Computed values

At the optB88-vdW//rev-vdW-DF2 level, H atom transfer from adsorbed SiH3Br to the Si-terminated C54-TiSi2(111) surface, leaving SiH2Br* (remark: the same calculation in rev-vdW-DF2 missed its lab check; a pose with a barely broken bond is lower; the saddle is mainly another motion than the bond's breaking) shows an activation barrier from the adsorbed reactant of 0.22 eV.